First-principles data

RbCuZnS$_2$ in Cmme
functional: TM
theoretical electronic band gap: 1.95 eV

LaNbS4 in I41/a
functional: DFT-HSE06
theoretical E$_g$^dir: 2.158 eV

TaAlRu in Pmma
functional: r2SCAN+D3(BJ)-ATM
ΔH$_f$: -0.34 eV atom⁻¹

SrPd$_3$B in Imma
functional: DFT-r2SCAN
theoretical electronic band gap: 0.00 eV